First-principles data

PBE run on Heusler Ni2ZrGa in Fm-3m finished: magnetic moment = 0.0 Bohr magnetons per atom
r2SCAN run on tetragonal TbHfNi2Sb2 in P-4m2 (remark: 4f moments left out) finished: magnetic moment = 0.0 Bohr magnetons per atom
r2SCAN run on cubic Y2CdO4 in Fd-3m finished: magnetic moment = 0.0 Bohr magnetons per atom
r2SCAN run on tetragonal InPaO4 in P4/mmm finished: magnetic moment = 0.0 Bohr magnetons per atom
r2SCAN run on orthorhombic YZrSi2 in Pmn21 finished: magnetic moment = 0.0 Bohr magnetons per atom
r2SCAN run on elpasolite K2NaAlH6 finished: magnetic moment = 0.0 Bohr magnetons per atom
r2SCAN run on PbMg(CO3)2 in R32 finished: magnetic moment = 0.0 Bohr magnetons per atom
r2SCAN run on tetragonal HfGaSb in P4/nmm finished: magnetic moment = 0.0 Bohr magnetons per atom
PBE run on tetragonal YPd2P2 in I4/mmm finished: magnetic moment = 0.0 Bohr magnetons per atom
PBE run on LiPt3 in Pm-3m finished: magnetic moment = 0.0 Bohr magnetons per atom
r²SCAN+rVV10 run on tetragonal ThSnS4 in I41/a finished: magnetic moment = 0.0 Bohr magnetons per atom
vdW-DF3-opt2 run on tetragonal Th3N2S2F2 in I-4m2 finished: magnetic moment = 0.0 Bohr magnetons per atom
r2SCAN run on LaPd3Al2 in P6/mmm finished: magnetic moment = 0.0 Bohr magnetons per atom
r2SCAN run on orthorhombic AgNiF4 in Cmmm finished: magnetic moment = 0.2 Bohr magnetons per atom
r2SCAN run on orthorhombic CaAl4 in Imma finished: magnetic moment = 0.0 Bohr magnetons per atom
r2SCAN run on monoclinic YWN3 in Cc finished: magnetic moment = 0.0 Bohr magnetons per atom